First-principles data

Compound, Symmetry, Method, Energy difference ΔE with respect to the zincblende phase [meV atom⁻¹]
SiGe, P-6m2, RPA@r²SCAN, 16.11
zinc(II) selenide, #136, DFT (LDA), 60.51